Simulation summary

scandium aluminum indium nitride Sc3AlIn2N6 [C2/m, no. 12]; MACE-MPA-0 (machine-learned potential); bulk modulus B_0: 193 GPa
RuRh [P-6m2], (11-20) surface, 5.4 Å film; RPBE (remark: doubtful: it includes the strain energy of another functional's geometry); surface energy σ: 2.6 J m-2
sodium potassium chloride NaKCl2 [R-3m, no. 166]; r2SCAN meta-GGA; calculated minimum direct energy gap: 5.660 eV
tantalum boride TaB [Fm-3m, no. 225], (001) surface plane, film thickness 4.6 Å; DFT (PBEsol); vacuum work function: 4.7 eV [experiment: TaB (Cmcm): work function 2.89 eV]
Hg5STe4 [R3m], Cl substituting for Te (site 3 of 4), 25% Cl; BLYP; D(E) averaged from about 0.4 eV below to about 0.4 eV above E_F: 0.256 states/eV per atom
rutile WO2 [P42/mnm], (110) surface, 10.5 Å film; DFT (PBEsol); calculated E_g: 0.0 eV
magnesium scandium gallium oxide MgScGaO4 [R3m, no. 160], (11-20) surface plane, film thickness 4.9 Å; DFT (PBEsol); average distance from each atom to its closest neighbor: 1.930 Å; vertical distance between the film's topmost and bottommost nuclei: 3.521 Å; shortest interatomic distance: 1.858 Å
BiSbSeTe2 [R3m, no. 160], 2D sheet, 1 monolayer; r2SCAN+rVV10 (remark: doubtful); E_vac − E_VBM: 5.8 eV
Pt-Ni-Al compound Pt3Ni3Al2 [Pmmm, no. 47], point defect Fe_Al (next to 8 Ni and 4 Pt), 25% Fe-doped, under +2.4% (001) epitaxial strain; DFT (PBEsol); D(E) averaged from about 0.4 eV below to about 0.4 eV above E_F: 0.756 states/eV per atom; spin polarization P close to the Fermi level: -30.00 %; total magnetization of the cell: 6.857 Bohr magnetons; largest atomic spin magnetic moment: 3.134 Bohr magnetons
β1-Ni3Si, (111) surface plane, film thickness 10.1 Å; DFT (PBE); vacuum work function: 5.0 eV
rhenium aluminum boride Re2AlB2 [Cmmm, no. 65], (110) surface plane, film thickness 11.7 Å; r2SCAN meta-GGA; D(E) averaged from about 0.2 eV below to about 0.2 eV above E_F: 0.444 states/eV per atom
HfZr2S4Se2 [Cm]; PBE+D3(BJ); bulk modulus B_0: 38 GPa